{"formula": "unsupported (001) nanosheet comprising 6 cationic layers of m-ZrO2 (P21/c)", "case": "2 Gd_Zr and 1 V_O in a bare 2×1 cell of 54 Å², dopants in the first subsurface cation layer", "xc": "LDA on r2SCAN+rVV10 geometries", "remark": "not checked against measurements; includes a lasting rearrangement of the host", "solution energy relative to bixbyite Gd2O3 and monoclinic ZrO2 [eV per Gd]": -0.195, "doping-induced change in the vacuum level difference (dopant-side surface minus opposite surface) [eV]": -0.49}
{"formula": "GaP", "case": "palladium substituting for gallium (PdGa), charge 0, spin 3/2, about Td symmetry, nucleus: Ga with 4 P at 2.36 Å, 6.67 Å from the atom with the most spin, mean of 12 alike", "xc": "r2SCAN on HSE06 geometries", "remark": "the ground state is unsure; the isotropic part lacks core polarization; in a test radical the isotropic part was over 25% off the all-electron value", "isotropic hyperfine parameter a(⁶⁹Ga) [MHz]": -2.67, "Ga-69 dipolar hyperfine constant A_dip (A∥ = A_iso + 2A_dip) [MHz]": -0.12}
{"formula": "α-cristobalite SiO2(101) with 4.9 single silanols per nm²", "case": "reaction O-Ni(iPr-amd)* + H2S → O-Ni(SH)* + HiPr-amd (co-reactant's ligand exchange; following O-H* + Ni(iPr-amd)2 → O-Ni(iPr-amd)* + HiPr-amd; the grafted Ni is bonded to one O and one OH of the surface; iPr-amd = N,N'-diisopropylacetamidinato), 1.63 nm² cell", "xc": "r2SCAN+rVV10", "remark": "the reference surface isn't in its lowest form; the reference surface relaxed to a lower form", "Bader net atomic charge on the reacting O atom, transition state [e]": -1.43, "Bader net atomic charge on the reacting Ni atom, transition state [e]": 0.91, "Bader net atomic charge on the reacting S atom, transition state [e]": -0.37}
{"formula": "monoclinic HfO2", "case": "barium–tungsten defect pair (BaHf–WHf), charge -1, spin 1/2, about C1 symmetry, nucleus: O with 1 W at 2.11 Å and 3 Hf at 2.17 to 2.36 Å, 2.11 Å from the atom with the most spin", "xc": "hybrid DFT (HSE06)", "¹⁷O principal hyperfine coupling constant (smallest in magnitude) [MHz]": 5.56, "¹⁷O principal hyperfine coupling constant (middle by magnitude) [MHz]": 7.04, "principal component of A(¹⁷O) with the largest absolute value [MHz]": -14.7, "A_iso^core(¹⁷O) [MHz]": 3.94}
{"formula": "AlN", "case": "boron–scandium defect pair (BAl–ScAl), charge -1, spin 1/2, about C1 symmetry, nucleus: B with 4 N at 1.55 to 1.72 Å, part of the defect, 3.14 Å from the atom with the most spin", "xc": "r2SCAN on HSE06 geometries", "remark": "in a test radical the isotropic part was over 25% off the all-electron value", "¹¹B Fermi contact term A_iso [MHz]": 66.8, "dipolar hyperfine coupling T of ¹¹B (A∥ = a_iso + 2T) [MHz]": 2.54}
{"formula": "step MoF6* + Al* → MoF5* + AlF* on Mo(110) with a preadsorbed Al coverage of 14.3 nm⁻²", "case": "slab cell with a surface area of 1.12 nm²", "xc": "rev-vdW-DF2", "remark": "this method missed its lab check on clean surfaces' barriers; an adsorbed state may be short-lived; the path may rise further; only an estimate, as no saddle converged", "activation energy relative to the separately adsorbed reactants [eV]": 0.33}
{"formula": "c-BN", "case": "iron substituting for boron (FeB), 1 × 10^20 defects per cm^3, each with charge -2 and 3 unpaired electrons, no phonon scattering by free carriers", "xc": "PBEsol (partly with r2SCAN force constants) + T-matrix and Boltzmann transport", "remark": "the same calculation in r2SCAN missed its lab check on dopants that give free carriers; the defect's scattering is probably a little low; leaves out scattering by the defect's spin or reorientation; from a small supercell, whose images affect the defect strongly", "LTC at 300 K with the defect modelled solely by changes in interatomic force constants [W/m·K]": 416}
{"formula": "GaAs", "case": "hafnium substituting for gallium (HfGa), ground-state configuration in each charge state", "xc": "hybrid DFT (HSE06)", "remark": "a charge isn't stable at this strain", "ΔEf (q = 0) at a hydrostatic volume change ΔV/V0 = +1.5% [meV]": -83, "E_f(ε) − E_f(0) for charge state q = 0, biaxial strain ε = +2% in the (001) plane, most favorable orientation [meV]": -196, "formation enthalpy change of the defect in charge state 0 with uniaxial loading along [110] to +1% strain, preferred orientation [meV]": -45}
{"formula": "amorphous In-Ga oxide (In:Ga = 3:1)", "case": "O atom (neighbours In at 2.06 Å (which has 5 O), In at 2.14 Å (5 O), In at 2.14 Å (5 O)), defect-free, quenched sample 8, 1 eV broadening, energy scale calibrated to ZnO's measured peak", "xc": "LAK with a full core hole on r2SCAN geometries", "remark": "such values missed their lab check; a learned potential made the glass", "E_peak (O K-edge XAS, peak 5 of 5) [eV]": 546.5}
{"formula": "amorphous In-Ga-Zn oxide (In:Ga:Zn = 2:1:3)", "case": "O atom (bonded to 1 In, 1 Ga and 2 Zn; 3.02 Å from the defect) at an O vacancy holding one H (charge -1; as H on metal; the missing O was bonded to 1 In and 3 Zn; nearest metals Zn at 2.0 Å, Zn at 2.2 Å, In at 2.2 Å, Zn at 2.4 Å and Zn at 3.2 Å)", "xc": "LAK on r2SCAN geometries", "remark": "such values missed their lab check; a learned potential made the glass; it may ionize in a larger cell; metals trap two of the electrons, and in HSE06 such forms are almost never as stable as charge +1; the sign means little, as η is near 1", "¹⁷O quadrupolar coupling constant C_Q [MHz]": -1.95}
{"formula": "clean (0001) surface of ruthenium", "case": "band of the umbrella of CH3 bonded to In (2 modes per cell) at the reacting site after the step InMe3 → InMe2* + Me*, 1.0 nm² per periodic cell", "xc": "DFT (PBEsol)", "remark": "not checked against measurements; the product may have lower forms", "per-cell infrared absorption intensity for light polarized normal to the surface [km/mol]": 12}
{"formula": "Mo on the Cu site at the (112)[1-10] symmetric tilt grain boundary in θ-CuAl2", "case": "one solute per 0.83 nm² of boundary area", "xc": "DFT (PBEsol)", "remark": "not checked against measurements", "segregation energy at the most stable site, relative to a substitutional site in bulk CuAl2 (negative = favorable segregation) [eV]": -0.96}